gaseous Co(OAc) (name: (acetato)cobalt) was studied in ωB97M-V//ωB97X-D3(BJ), where its weight of Co-centered 4s orbitals in the rearranged anion's excess-electron orbital equals 76 %, its weight of O-centered 2p orbitals in the rearranged anion's excess-electron orbital equals 6 %, its residual weight of the rearranged anion's excess-electron orbital after projection onto the occupied free-atom shells equals 14 % and its root-mean-square radius of the orbital occupied by the excess electron in the rearranged anion equals 2.0 Å.